HSE06 predicts that AlSc2N3 (space group #12) (+2.25% shear strain between [010] and [100]) has an average nearest-neighbour interatomic distance of 2.104 Å, a smallest first-neighbour distance of aluminum of 2.062 Å and a maximum first-shell bond length around aluminum of 2.231 Å.